Q: What does HSE06 + SOC give for the CdSe/In₀.₈₇₅Al₀.₁₂₅P interface, pseudomorphic on CdS₀.₅₆₂₅Se₀.₄₃₇₅(110) (remark: this method failed a lab check: barrier for electrons)?
A: The conduction-band offset (In₀.₈₇₅Al₀.₁₂₅P minus CdSe) is 0.266 eV.

Q: What does HSE06 + SOC give for In0.25Ga0.75As0.25Sb0.75/AlSb on GaSb(001)?
A: The conduction-band offset (AlSb minus In₀.₂₅Ga₀.₇₅As₀.₂₅Sb₀.₇₅) is 0.788 eV, the valence-band offset (In₀.₂₅Ga₀.₇₅As₀.₂₅Sb₀.₇₅ minus AlSb) is 0.367 eV, the calculated band gap Eg of In₀.₂₅Ga₀.₇₅As₀.₂₅Sb₀.₇₅ is 0.301 eV and the calculated band gap Eg of AlSb is 1.46 eV.

Task: estimate the HSE06 + SOC result for the In₀.₄₃₇₅Ga₀.₅₆₂₅As/AlAs interface, pseudomorphic on In₀.₃₇₅Ga₀.₆₂₅As(001).
Answer: conduction-band offset (AlAs minus In₀.₄₃₇₅Ga₀.₅₆₂₅As) 0.541 eV, valence-band offset (In₀.₄₃₇₅Ga₀.₅₆₂₅As minus AlAs) 0.489 eV, calculated band gap Eg of In₀.₄₃₇₅Ga₀.₅₆₂₅As 0.723 eV and calculated band gap Eg of AlAs 1.75 eV

Q: What does HSE06 + SOC give for Ge0.9375Sn0.0625/Si0.46875Ge0.53125 on Si0.25Ge0.75(001)?
A: The conduction-band offset (Si₀.₄₆₈₇₅Ge₀.₅₃₁₂₅ minus Ge₀.₉₃₇₅Sn₀.₀₆₂₅) is -0.208 eV, the valence-band offset (Ge₀.₉₃₇₅Sn₀.₀₆₂₅ minus Si₀.₄₆₈₇₅Ge₀.₅₃₁₂₅) is 0.523 eV, the calculated band gap Eg of Ge₀.₉₃₇₅Sn₀.₀₆₂₅ is 0.521 eV and the calculated band gap Eg of Si₀.₄₆₈₇₅Ge₀.₅₃₁₂₅ is 0.836 eV.

Q: What does HSE06 + SOC give for Ge/Zn0.5Cd0.5S on Ge(110) (remark: this method failed a lab check: barrier for electrons)?
A: The conduction-band offset (Zn₀.₅Cd₀.₅S minus Ge) is -0.206 eV.

Q: What does HSE06 + SOC give for the Si₀.₀₉₃₇₅Ge₀.₉₀₆₂₅/Si interface, pseudomorphic on Si₀.₇₅Ge₀.₂₅(001)?
A: The conduction-band offset (Si minus Si₀.₀₉₃₇₅Ge₀.₉₀₆₂₅) is -0.500 eV, the valence-band offset (Si₀.₀₉₃₇₅Ge₀.₉₀₆₂₅ minus Si) is 0.827 eV, the calculated band gap Eg of Si₀.₀₉₃₇₅Ge₀.₉₀₆₂₅ is 0.634 eV and the calculated band gap Eg of Si is 0.961 eV.

Task: estimate the HSE06 + SOC result for the GaSb/AlSb interface, pseudomorphic on AlAs₀.₂₅Sb₀.₇₅(001).
Answer: conduction-band offset (AlSb minus GaSb) 0.242 eV, valence-band offset (GaSb minus AlSb) 0.453 eV, calculated band gap Eg of GaSb 0.650 eV and calculated band gap Eg of AlSb 1.34 eV
Experiment gives the interface of GaSb with AlSb a conduction band offset of 0.487 eV (AlSb's edge is the higher, 300 K) and a valence band offset of 0.4 eV (in size).

Task: estimate the HSE06 + SOC result for the In₀.₃₁₂₅Ga₀.₆₈₇₅As₀.₀₆₂₅Sb₀.₉₃₇₅/In₀.₁₈₇₅Al₀.₆₂₅Ga₀.₁₈₇₅As₀.₂₅Sb₀.₇₅ interface, pseudomorphic on GaSb(001).
Answer: conduction-band offset (In₀.₁₈₇₅Al₀.₆₂₅Ga₀.₁₈₇₅As₀.₂₅Sb₀.₇₅ minus In₀.₃₁₂₅Ga₀.₆₈₇₅As₀.₀₆₂₅Sb₀.₉₃₇₅) 0.497 eV, valence-band offset (In₀.₃₁₂₅Ga₀.₆₈₇₅As₀.₀₆₂₅Sb₀.₉₃₇₅ minus In₀.₁₈₇₅Al₀.₆₂₅Ga₀.₁₈₇₅As₀.₂₅Sb₀.₇₅) 0.468 eV, calculated band gap Eg of In₀.₃₁₂₅Ga₀.₆₈₇₅As₀.₀₆₂₅Sb₀.₉₃₇₅ 0.311 eV and calculated band gap Eg of In₀.₁₈₇₅Al₀.₆₂₅Ga₀.₁₈₇₅As₀.₂₅Sb₀.₇₅ 1.28 eV

Q: What does HSE06 + SOC give for the GaAs/AlP interface, pseudomorphic on GaAs₀.₀₆₂₅P₀.₉₃₇₅(110)?
A: The conduction-band offset (AlP minus GaAs) is -0.334 eV, the valence-band offset (GaAs minus AlP) is 1.39 eV, the calculated band gap Eg of GaAs is 1.17 eV and the calculated band gap Eg of AlP is 2.22 eV.

Q: What does HSE06 + SOC give for CdSe/CdS0.625Te0.375 on CdSe(001)?
A: The conduction-band offset (CdS₀.₆₂₅Te₀.₃₇₅ minus CdSe) is 0.213 eV, the valence-band offset (CdSe minus CdS₀.₆₂₅Te₀.₃₇₅) is -0.303 eV, the calculated band gap Eg of CdSe is 1.39 eV and the calculated band gap Eg of CdS₀.₆₂₅Te₀.₃₇₅ is 1.30 eV.

Q: What does HSE06 + SOC give for the Zn₀.₅₆₂₅Cd₀.₄₃₇₅Te/MgTe interface, pseudomorphic on Zn₀.₁₈₇₅Cd₀.₈₁₂₅Te(001)?
A: The conduction-band offset (MgTe minus Zn₀.₅₆₂₅Cd₀.₄₃₇₅Te) is 0.767 eV, the valence-band offset (Zn₀.₅₆₂₅Cd₀.₄₃₇₅Te minus MgTe) is 0.814 eV, the calculated band gap Eg of Zn₀.₅₆₂₅Cd₀.₄₃₇₅Te is 1.43 eV and the calculated band gap Eg of MgTe is 3.01 eV.

Task: estimate the a dielectric-dependent hybrid + SOC result for the AgNbO₃/CaSnO₃ interface, pseudomorphic on GdScO₃(001) (remark: this method failed a lab check: barrier for electrons).
Answer: conduction-band offset (CaSnO₃ minus AgNbO₃) 1.15 eV